First-principles data

pristine Ru(0001), C atom (bonded to 2 H and 2 C; one of 2 alike) of intact adsorbed (benzene)(1,3-cyclohexadiene)ruthenium, coverage 0.99 per nm² by r2SCAN on r2SCAN+rVV10 geometries (remark: partly dissociated, with a bond stretched by over 18%) => C Bader charge (ground state) 0.06 e
clean β-Si3N4(0001) surface, C atom (bonded to F and 2 C, and to N of the surface) of intact adsorbed hexafluorobutadiene, coverage 0.67 per nm² by r2SCAN on r2SCAN+rVV10 geometries (remark: the surface is metastable, as it has a lower form; at best metastable, as a reacted form is lower) => C Bader charge (ground state) 1.08 e, final-state partial charge on C from Bader analysis, including the charge of the core hole 0.01 e, Bader electron gain ΔN of the adsorbate in response to core ionization (overestimates the transferred charge) 0.77
one carbon atom introduced into the amorphous Ru80P20 structure, in one cell, at the highest saddle of the easiest endless path, with nearby atoms Ru 1.90, Ru 1.91, Ru 1.95, Ru 2.37 Å away by r²SCAN (remark: a learned potential made the glass) => Bader atomic charge q(C) -0.68 e, est. partial vol. of C 9.6 Å³, maximum host-atom displacement (Ru atom) 0.58 Å
pristine Ir(111), C atom (in C2H6N; bonded to 3 H and N; one of 2 alike) of the adsorbed product of the step Ti(NMe2)4 → Ti(NMe2)3* + NMe2*, coverage 0.98 per nm² by r2SCAN on r2SCAN+rVV10 geometries (remark: the product may have lower forms) => C Bader charge (ground state) 0.33 e, final-state partial charge on C from Bader analysis, including the charge of the core hole -0.77 e, Bader electron gain ΔN of the adsorbate in response to core ionization (overestimates the transferred charge) 0.64, difference between the highest and lowest initial-state C 1s shifts of like atoms 0.10 eV
pristine Mo(110), C atom (bonded to 2 H, N and C; one of 2 alike) of intact adsorbed SiH3(NEt2), coverage 0.89 per nm² by r2SCAN on r2SCAN+rVV10 geometries (remark: at best metastable, as a reacted form is lower) => C Bader charge (ground state) 0.35 e, final-state partial charge on C from Bader analysis, including the charge of the core hole -0.76 e, Bader electron gain ΔN of the adsorbate in response to core ionization (overestimates the transferred charge) 0.52
α-cristobalite SiO2(101) with 4.9 single silanols per nm², C atom (bonded to 3 C and Y; one of 3 alike) of intact adsorbed Y(EtCp)3, coverage 0.61 per nm² by r2SCAN on r2SCAN+rVV10 geometries => C Bader charge (ground state) -0.02 e, final-state partial charge on C from Bader analysis, including the charge of the core hole -1.24 e, Bader electron gain ΔN of the adsorbate in response to core ionization (overestimates the transferred charge) 0.07, difference between the highest and lowest initial-state C 1s shifts of like atoms 0.15 eV
Ge(100)-(2×1):H with H–Ge–Ge–H dimers, C atom (in C2H5; bonded to 3 H and C) of the adsorbed product of the step Ge-H* + ZnEt2 → Ge-Et* + ZnHEt, coverage 0.78 per nm² by r2SCAN on r2SCAN+rVV10 geometries (remark: the product may have lower forms) => C Bader charge (ground state) 0.04 e, final-state partial charge on C from Bader analysis, including the charge of the core hole -1.12 e, Bader electron gain ΔN of the adsorbate in response to core ionization (overestimates the transferred charge) 0.25
Si(100)-(2×1):Cl with Cl–Si–Si–Cl dimers, C atom (in CH2O; bonded to 2 H and O, and to Si of the surface) of reacted HCHO (inserted into a surface Si-Si bond), coverage 0.85 per nm² by r2SCAN on r2SCAN+rVV10 geometries (remark: other products may be lower) => C Bader charge (ground state) -0.21 e, final-state partial charge on C from Bader analysis, including the charge of the core hole -0.84 e, Bader electron gain ΔN of the adsorbate in response to core ionization (overestimates the transferred charge) 0.39